Computed values

trigonal Zn<sub>3</sub>S<sub>2</sub>Se [P3m1, trigonal] was studied in HSE06@PBE, where its calculated widest gap near the Fermi level equals 2.502 eV and its calculated gap between filled and empty levels equals 2.502 eV.